DFT results

AlSe, 2D sheet / PBEsol+D3(BJ) / hole mass (harmonic mean over directions): 0.820 m_e
SnSiO4 in Cc, -1.5% strain along the [100] axis, no transverse cell relaxation / DFT-r2SCAN (remark: doubtful) / hole mass (harmonic mean over directions): 5.091 m_e
ZrSiO4 in I4_1/amd, +1.5% biaxial strain parallel to (001), zero out-of-plane strain / DFT-PBEsol / hole mass (harmonic mean over directions): 2.250 m_e / energy relative to the unstrained cell: 6.292 meV/atom / mean in-plane stress, positive in tension: 6.387 GPa
W4SSe6Te in Cm / rev-vdW-DF2 / hole mass (harmonic mean over directions): 0.988 m_e
Al4ZnMgO8 in Cm / DFT-PBE / hole mass (harmonic mean over directions): 3.973 m_e
InAl3P4 in P-43m, +1% biaxial strain parallel to (001), zero out-of-plane strain / DFT-PBEsol / hole mass (harmonic mean over directions): 0.341 m_e / energy relative to the unstrained cell: 2.355 meV/atom / mean in-plane stress, positive in tension: 1.745 GPa
double perovskite Pb2MgTeO6 in Fm-3m / DFT (LDA) (remark: doubtful) / hole mass (harmonic mean over directions): 0.917 m_e
NbTaO5 in Pmc2_1, uniaxially strained by -1.5% along [100] / DFT-PBEsol / hole mass (harmonic mean over directions): 1.696 m_e / energy relative to the unstrained cell: 3.095 meV/atom / uniaxial stress, positive in tension: -4.900 GPa
ZrSn2S6 in C2/m / r²SCAN+D3(BJ) / hole mass (harmonic mean over directions): 1.173 m_e
P2TaNbO8 in Pm / optB88-vdW (remark: doubtful) / hole mass (harmonic mean over directions): 4.015 m_e
GaIn3O6 in R3, shear strain of +4.5% between the [11-20] and [0001] directions / DFT (LDA) (remark: doubtful) / hole mass (harmonic mean over directions): 1.573 m_e
Ba4TiSnO8 in C2/m / DFT (LDA) (remark: doubtful) / hole mass (harmonic mean over directions): 1.532 m_e